Calculated properties

At the DFT-LDA level, SrNiZn2 in R3m (remark: doubtful: it includes the strain energy of another functional's geometry) shows an E_form of -0.21 eV per atom.

At the rSCAN level, Ag2BaSe2 in No. 164 (remark: doubtful: it includes the strain energy of another functional's geometry) shows an E_form of -1.01 eV per atom.